crystal	space group	system	theory	remark	result
Al3IrPd2Y3	P-62m, #189	-	HSE	doubtful: it includes the strain energy of another functional's geometry	heat of formation -1.03 eV per atom
Rh	P6_3/mmc, #194	-	r²SCAN	-	basal-plane ρλ 4.359 10⁻¹⁶ Ω m²; (ρλ)_c 3.447 10⁻¹⁶ Ω m²
Rh3Sn	I4/mmm	-	SevenNet-l3i5 (machine-learned potential)	without LO-TO splitting	highest Γ-point phonon frequency 181 cm-1
CoNiAgIr	Pmm2	+1% uniaxial strain along [010], other dimensions held	r²SCAN	-	magnetic moment 0.93 μB per atom
Ba2O6PbSn	C2/m, #12	-	PET-MAD-S 1.6+D3(BJ) (machine-learned potential)	-	wavenumber of the lowest-lying optical phonon at the Brillouin zone centre (negative if imaginary) -26.81 cm-1
Cs2PbCl2At2	I4/mmm	at 6 GPa	LDA	without LO-TO splitting	highest Γ-point phonon frequency 237 cm-1
CdGeO4Pb	Pmc2_1, #26	+1.6% biaxial strain in the (100) plane	HSE	-	elastic strain energy 3.101 meV atom⁻¹; average in-plane stress (tensile positive) 2.183 GPa
COS	R3m, #160	at 4.5 GPa	HSE06+D3	-	wavenumber of the lowest-lying optical phonon at the Brillouin zone centre (negative if imaginary) 158.8 cm-1
MoNbSi4	C2/m, #12	at 4.5 GPa	r²SCAN	-	a-axis lattice constant 8.577 angstrom; cell length b 3.202 angstrom; unit-cell edge length c 6.447 angstrom; theoretical density 6.091 g/cm^3; avg. NN distance rNN 2.612 angstrom; shortest Nb nearest-neighbour distance 2.650 angstrom
AuSbO4	I-4	-	HLE16	-	mean high-frequency relative permittivity 4.759; directionally averaged long-wavelength refractive index 2.181
AgCa2In	P4/mmm, #123	-	TPSS	doubtful	average Fermi velocity 4.952 10⁵ m/s
HgMg2N2	I4/mmm, #139	-	LDA	-	mean density of states in a window of roughly ±0.2 eV centred on EF 0.221 states/eV per atom
B1 BrNa	-	+2.25% shear strain between [110] and [001]	r²SCAN	-	elastic strain energy 0.452 meV atom⁻¹; shearing stress 0.245 GPa
Mg4RbSb3	P4/mmm, #123	at 8 GPa	PET-MAD-S 1.6+D3(BJ) (machine-learned potential)	-	average volume per atom 24.8 Å^3/atom
Ti2PdIn	P4/mmm	-	HSE	doubtful: it includes the strain energy of another functional's geometry	heat of formation -0.38 eV per atom
Ag4In4TiZr3	P-43m, #215	-	GGA-PBEsol	-	average volume per atom 21.6 Å^3/atom
CsH2I	Pmmn	+2.4% biaxial strain in the (001) plane	evGW@r2SCAN	-	calculated bandgap energy 7.85 eV
Al3Ni2Ti	P-3m1, #164	on the lattice of CoNi2Al3	LDA	-	mean density of states in a window of roughly ±0.2 eV centred on EF 0.493 states/eV per atom
GeMg3O	Pm-3m, #221	-	rev-vdW-DF2	-	heat of formation -1.19 eV per atom
HfTiZnIn	P4mm	-	HSE03	-	mean density of states in a window of roughly ±0.2 eV centred on EF 0.875 states/eV per atom; average Fermi velocity 2.835 10⁵ m/s
InGa5Sb6	R3	+2% biaxial strain in the (0001) plane	r²SCAN	-	perpendicular strain ε⊥ along the (0001) normal -0.688 %
SrZn	R-3m, #166	-	optB88-vdW	-	mean density of states in a window of roughly ±0.2 eV centred on EF 0.896 states/eV per atom; average Fermi velocity 3.577 10⁵ m/s
SrMgSe2	R-3m	+1.5% biaxial strain in the (0001) plane, other dimensions held	PET-OMat-S (machine-learned potential)	-	elastic strain energy 3.996 meV atom⁻¹; average in-plane stress (tensile positive) 1.612 GPa
B3Mo2	Imm2, #44	-	AM05	doubtful: it includes the strain energy of another functional's geometry	heat of formation -0.49 eV per atom